Simulation summary

MACE-MPA-0 (machine-learned potential) predicts that PtSnO (space group Pca2_1, No. 29) has an energy of formation of -0.69 eV per atom. DFT-PBEsol gives YScTi4Co2 (space group Pm, No. 6) (1/1 superlattice) an energy of formation of -0.16 eV per atom. DFT-PBEsol predicts that NbMoRu2Co2 (space group P-3m1, No. 164) (2/2 superlattice) (remark: doubtful: the average over energy may be far from the value at the Fermi level itself, and can even change the other way) has a density of states within about 0.4 eV of the Fermi level of 0.702 states/eV per atom. DFT-PBEsol predicts that V4MoWMnFe (space group Pm, No. 6) (2/2 superlattice) has a volume of 12.8 Å³ per atom. Experimentally, ZrC (Fm-3m) has a bulk modulus of 214.2 GPa (NaCl type (B1), 298 K, porous sample, density 6.118 g/cm3). DFT-PBEsol gives cubic ZrC a bulk modulus of 237 GPa. MACE-MPA-0 (machine-learned potential) predicts that Nb5Cr (space group Cmmm, No. 65) has an energy of formation of 0.04 eV per atom. r2SCAN+D3(BJ)-ATM predicts that Nb5RuGe2 (space group P-4m2, No. 115) has a density of states within about 0.4 eV of the Fermi level of 0.490 states/eV per atom. OFR2 gives Cu3Ru3Ir2 (space group P-3m1, No. 164) (2/2 superlattice) a calculated band gap of 0.00 eV.